First-principles data

Calculations on Mg8Rh4B in Fd-3m with r2SCAN yield a density ρ of 4.57 g/cm3, a formation energy ΔE_cp relative to the most competing phases of -20 meV/atom, an E_coh of 3.65 eV/atom and a density of states at the Fermi energy of 0.41 per eV per atom. With r2SCAN, we obtain for the (1 1 2) surface of Ca15MgGe16N32 in I-4 (remark: may be polar) a surface energy γ of 1.81 J/m^2. With the study of doping limits (r2SCAN, against HSE06's band edges), we obtain for CuSbS in Pnma an n-type doping limit below the CBM of -0.06 eV, a p-type doping limit relative to the valence band maximum of -0.79 eV and a higher of the two doping limits, each measured into the gap from its band edge of -0.06 eV. Calculations on SrCa3Hf4O12 in Pm with an optimally tuned hybrid (PBE-based) yield a tuned short-range Hartree–Fock exchange fraction of 27.4 % and a spread of the Wannier function used for tuning of 1.24 Å².